DFT results

According to r²SCAN+rVV10, monoclinic Cr3Nb5Se20 (space group Pm, #6) has a closest Se–Se contact distance of 2.35 angstrom, a shortest Nb–Se distance of 2.43 angstrom and a shortest Cr–Se distance of 2.48 angstrom.